Computed values

Calculations on the gas-phase reaction e + Fe(NO) → NO⁺ + Fe + 2e with B2GP-PLYP-D3(BJ)//ωB97X-D3(BJ) (remark: not checked against measurements; a ground state's spin is unsure) yield a 0 K thermochemical threshold energy of 9.97 eV.
With r2SCAN-D4//ωB97X-D3(BJ), we obtain for the gas-phase dissociative ionization e⁻ + MoCl4(NEtMe) → MoCl3(NEtMe)⁺ + Cl + 2 e⁻ (remark: not checked against measurements) a 0 K thermochemical threshold energy of 9.74 eV.
With B2GP-PLYP-D3(BJ)//ωB97X-D3(BJ), we obtain for the gas-phase dissociative ionization e⁻ + Zr(NMe2)2(OH) → Zr(NMe2)(OH) + NMe2⁺ + 2 e⁻ (remark: not checked against measurements; a ground state's spin is unsure; the ion is taken intact, though it has a lower isomer) a 0 K thermochemical threshold energy of 12.91 eV.
Calculations on the gas-phase electron-impact dissociative ionization Mo(CO)(PH3) + e⁻ → PH3⁺ + Mo(CO) + 2e⁻ with r2SCAN-D4//ωB97X-D3(BJ) (remark: not checked against measurements; a ground state's spin is unsure; the neutral has a lower form) yield a 0 K thermochemical threshold energy of 10.82 eV.
Calculations on the gas-phase dissociative ionization e⁻ + PhCOOH → Ph + HOCO⁺ + 2 e⁻ (parent molecule: benzoic acid) with CCSD(T)//ωB97X-D3(BJ) yield a 0 K thermochemical threshold energy of 12.65 eV.
Calculations on the gas-phase ion-pair formation e⁻ + ZnCl2(NHMe2) → ZnCl(NHMe2)⁺ + Cl⁻ + e⁻ with PBE0-D3(BJ)//ωB97X-D3(BJ) (remark: not checked against measurements) yield a 0 K thermochemical threshold energy of 6.95 eV.
With PBE0-D3(BJ)//ωB97X-D3(BJ), we obtain for the gas-phase dissociative electron attachment e⁻ + GaEt2Cl → GaEtCl⁻ + C2H5 (remark: not checked against measurements) a 0 K thermochemical threshold energy of 1.06 eV.
Calculations on the gas-phase dissociative ionization e⁻ + SiF3(OSiH3) → SiF2(OSiH3)⁺ + F + 2 e⁻ with r2SCAN-D4//ωB97X-D3(BJ) (remark: not checked against measurements) yield a 0 K thermochemical threshold energy of 14.90 eV.
Calculations on dissociative electron attachment to gas-phase SnCl3(OCH2CF3) forming OCH2CF3⁻ and SnCl3 with ωB97M-V//ωB97X-D3(BJ) (remark: not checked against measurements) yield a 0 K thermochemical threshold energy of 0.69 eV.
Calculations on O⁻ formation from gaseous Ir(O)H2 by electron-induced ion-pair dissociation, leaving IrH2⁺ with ωB97M-V//ωB97X-D3(BJ) (remark: not checked against measurements) yield a 0 K thermochemical threshold energy of 11.69 eV.
With PBE0-D3(BJ)//ωB97X-D3(BJ), we obtain for the gas-phase dissociative electron attachment e⁻ + TaO(OMe)3 → Ta(OMe)3 + O⁻ (remark: not checked against measurements) a 0 K thermochemical threshold energy of 6.46 eV.
Calculations on the gas-phase dissociative ionization e⁻ + AlMe(NHMe) → AlMe⁺ + NHMe + 2 e⁻ with r2SCAN-D4//ωB97X-D3(BJ) (remark: not checked against measurements) yield a 0 K thermochemical threshold energy of 10.34 eV.
Calculations on the gas-phase ion-pair formation e⁻ + SnF4(thf) → SnF4⁻ + THF⁺ + e⁻ (thf: tetrahydrofuran) with B2GP-PLYP-D3(BJ)//ωB97X-D3(BJ) (remark: not checked against measurements) yield a 0 K thermochemical threshold energy of 7.97 eV.
With ωB97M-V//ωB97X-D3(BJ), we obtain for the gas-phase dissociative ionization e⁻ + GaH3(OMe2) → GaH3 + Me2O⁺ + 2 e⁻ (remark: not checked against measurements) a 0 K thermochemical threshold energy of 10.37 eV.
Calculations on the gas-phase dissociative ionization e⁻ + SnH2(py) → SnH2⁺ (as loosely held pieces) + pyridine + 2 e⁻ (py: pyridine) with B2GP-PLYP-D3(BJ)//ωB97X-D3(BJ) (remark: not checked against measurements) yield a 0 K thermochemical threshold energy of 8.61 eV.
Calculations on the H-loss channel forming LaH(OH)⁻ in DEA to gaseous LaH2(OH) with ωB97M-V//ωB97X-D3(BJ) (remark: not checked against measurements) yield a 0 K thermochemical threshold energy of 2.31 eV.
Calculations on the TiF2⁺ + NH2 + 2e⁻ channel in electron ionization of gas-phase TiF2(NH2) with ωB97M-V//ωB97X-D3(BJ) (remark: not checked against measurements) yield a 0 K thermochemical threshold energy of 11.91 eV.
Calculations on the gas-phase dissociative electron attachment e⁻ + RhCp(CO)(PF3) → RhCp(PF3)⁻ + CO with ωB97M-V//ωB97X-D3(BJ) (remark: not checked against measurements; far from the other functionals) yield a 0 K thermochemical threshold energy of 0.46 eV.
Calculations on the gas-phase dissociative ionization e⁻ + Hf(NH2)3(NMe2) → Hf(NH2)3 + NMe2⁺ + 2 e⁻ with r2SCAN-D4//ωB97X-D3(BJ) (remark: not checked against measurements; a ground state's spin is unsure; the ion is taken intact, though it has a lower isomer) yield a 0 K thermochemical threshold energy of 12.39 eV.
Calculations on the gas-phase dissociative ionization e⁻ + Ta(SiMe3)F4 → Ta(SiMe3)F3⁺ + F + 2 e⁻ with ωB97M-V//ωB97X-D3(BJ) (remark: not checked against measurements) yield a 0 K thermochemical threshold energy of 12.69 eV.
With B2GP-PLYP-D3(BJ)//ωB97X-D3(BJ), we obtain for the gas-phase dissociative ionization e⁻ + SnCl2(OMe2) → SnCl2⁺ + Me2O + 2 e⁻ (remark: not checked against measurements) a 0 K thermochemical threshold energy of 10.75 eV.
Calculations on the gas-phase dissociative ionization e⁻ + Si(NMe2)(OMe)3 → Si(OMe)3⁺ + NMe2 + 2 e⁻ with B2GP-PLYP-D3(BJ)//ωB97X-D3(BJ) (remark: not checked against measurements) yield a 0 K thermochemical threshold energy of 10.34 eV.
Calculations on the O-loss channel forming FeBr2⁻ in DEA to gaseous FeOBr2 with CCSD(T)//ωB97X-D3(BJ) (remark: not checked against measurements; some of this molecule's thresholds have a large triples correction) yield a 0 K thermochemical threshold energy of 0.41 eV.
Calculations on the gas-phase dissociative ionization e⁻ + SiOI2 → SiI2 + O⁺ + 2 e⁻ with CCSD(T)//ωB97X-D3(BJ) (remark: not checked against measurements) yield a 0 K thermochemical threshold energy of 19.00 eV.
With r2SCAN-D4//ωB97X-D3(BJ), we obtain for the gas-phase dissociative ionization e⁻ + TaF5(NHMe2) → TaF4(NHMe2)⁺ + F + 2 e⁻ (remark: not checked against measurements) a 0 K thermochemical threshold energy of 12.52 eV.
With PBE0-D3(BJ)//ωB97X-D3(BJ), we obtain for the gas-phase dissociative electron attachment e⁻ + Al(C5Me5)Me → AlMe + C5Me5⁻ (remark: not checked against measurements) a 0 K thermochemical threshold energy of 0.78 eV.
With PBE0-D3(BJ)//ωB97X-D3(BJ), we obtain for the gas-phase dissociative ionization e⁻ + HfCpH2 → HfCpH + H⁺ + 2 e⁻ (remark: not checked against measurements; a ground state's spin is unsure; a structure keeps a stray imaginary mode) a 0 K thermochemical threshold energy of 16.69 eV.
With PBE0-D3(BJ)//ωB97X-D3(BJ), we obtain for the gas-phase dissociative electron attachment e⁻ + SbHMe2 → SbHMe + CH3⁻ (remark: not checked against measurements) a 0 K thermochemical threshold energy of 2.49 eV.
With B2GP-PLYP-D3(BJ)//ωB97X-D3(BJ), we obtain for the gas-phase dissociative ionization e⁻ + Ru(CO)4(NCMe) → Ru(CO)4⁺ + MeCN + 2 e⁻ (NCMe: acetonitrile) (remark: not checked against measurements) a 0 K thermochemical threshold energy of 8.72 eV.
Calculations on dissociative electron attachment to gas-phase RuCl yielding Cl⁻ and Ru with r2SCAN-D4//ωB97X-D3(BJ) (remark: not checked against measurements; includes a large, rough spin-orbit shift; an atom's spin-orbit lowering may be too small) yield a 0 K thermochemical threshold energy of 0.19 eV.
Calculations on the gas-phase electron-impact dissociative ionization RuCl4 + e⁻ → Cl⁺ + RuCl3 + 2e⁻ with CCSD(T)//ωB97X-D3(BJ) (remark: not checked against measurements; a ground state's spin is unsure) yield a 0 K thermochemical threshold energy of 15.30 eV.
Calculations on the Ga(SiH3)2⁺ + SiH3 + 2e⁻ channel in electron ionization of gas-phase Ga(SiH3)3 with CCSD(T)//ωB97X-D3(BJ) (remark: not checked against measurements) yield a 0 K thermochemical threshold energy of 9.06 eV.